| Crystal | Method | Remark | Valence band offset Ev(film) − Ev(substrate) [eV] | Conduction band offset Ec(film) − Ec(substrate) [eV] |
|---|---|---|---|---|
| Pnma Rb2ZnCl4(001) on Pmn21 Cu2ZnSiS4(010) | r2SCAN+rVV10 with HSE06 band edges | - | -2.31 | 0.949 |
| P-6m2 InSe(0001) on R-3m Bi2Se3(0001) | r2SCAN+rVV10 with HSE06 band edges | - | 0.144 | 1.02 |
| CsF(100) (Fm-3m) deposited on Ge(100) (Fd-3m), fit 4 | r2SCAN+rVV10 with HSE06 band edges | - | -4.35 | 2.33 |
| OsAs2(010) (Pnnm) deposited on Ga4GeO8(20-1) (C2/m), fit 2 | r2SCAN+rVV10 with HSE06 band edges | - | 2.84 | -0.150 |
| RbErO2(0001) (R-3m) deposited on MoSe2(0001) (P63/mmc) | r2SCAN+rVV10 with HSE06 band edges | 4f levels left out | 0.451 | 4.14 |
| Pm-3m Sr3BiN(110) on Immm CsS(101) | r2SCAN+rVV10 with HSE06 band edges | - | 2.49 | 0.510 |
| Ca2Ge(100) (Pnma) deposited on WSe2(0001) (P63/mmc) | r2SCAN+rVV10 with HSE06 band edges | - | 1.31 | 0.591 |
| RbBr(110) (Fm-3m) deposited on Sb2Se3(100) (Pnma) | r2SCAN+rVV10 with HSE06 band edges | - | -1.43 | 2.59 |
| Cu2CdSnTe4(101) (I-42m) deposited on MoTe2(0001) (P63/mmc) | r2SCAN+rVV10 with HSE06 band edges | - | 0.392 | -0.304 |
| Mg4Ta2O9(0001) (P-3c1) deposited on La2GeI2(0001) (R-3m) | r2SCAN+rVV10 with HSE06 band edges | - | -1.32 | 3.93 |
| Ca2PI(10-11) (R-3m) deposited on CaF2(111) (Fm-3m), fit 2 | r2SCAN+rVV10 with HSE06 band edges | - | 5.51 | -1.65 |
| BaTiO3(100) (Amm2) deposited on RuTe2(100) (Pa-3) | r2SCAN+rVV10 with HSE06 band edges | - | -1.51 | 1.30 |
| Immm K2PtS2(001) on C2/c BiVO4(010) | r2SCAN+rVV10 with HSE06 band edges | - | 2.23 | 1.49 |
| GaN(110) (F-43m) deposited on ZnAl2O4(110) (Fd-3m) | r2SCAN+rVV10 with HSE06 band edges | - | 1.51 | -1.52 |
| Rb2Se3(010) (Cmc21) deposited on Si(100) (Fd-3m), fit 2 | r2SCAN+rVV10 with HSE06 band edges | - | -1.12 | -0.697 |
| KAgO(110) (I4/mmm) deposited on In2Se3(10-10) (P61) | r2SCAN+rVV10 with HSE06 band edges | - | -0.0749 | 1.02 |
| Sr3P2O8(01-15) (R-3m) deposited on Ag2ZnSnS4(103) (I-42m) | r2SCAN+rVV10 with HSE06 band edges | - | -2.81 | 3.40 |
| TbN(100) (Fm-3m) deposited on MoSe2(0001) (P63/mmc) | r2SCAN+rVV10 with HSE06 band edges | 4f levels left out | 0.937 | 0.265 |
| ZnSnF6(01-12) (R-3) deposited on Ba3SiO5(110) (I4/mcm) | r2SCAN+rVV10 with HSE06 band edges | - | -3.90 | -2.51 |
| Fm-3m PbTe(100) on I4/mmm Ca4P2O(001) | r2SCAN+rVV10 with HSE06 band edges | - | 1.15 | -0.497 |
| Ba2PdF6(100) (Cmce) deposited on BaAgP(10-10) (P63/mmc) | r2SCAN+rVV10 with HSE06 band edges | - | -3.19 | 0.0968 |
| IrF3(10-11) (R-3c) deposited on HfGeO4(001) (I41/a) | r2SCAN+rVV10 with HSE06 band edges | - | 1.81 | -1.20 |
| TiO2(110) (P42/mnm) deposited on GeO2(110) (P42/mnm), fit 2 | r2SCAN+rVV10 with HSE06 band edges | - | 0.0827 | -0.292 |
| CdAs2(100) (I4122) deposited on CaO(100) (Fm-3m) | r2SCAN+rVV10 with HSE06 band edges | - | 2.02 | -2.38 |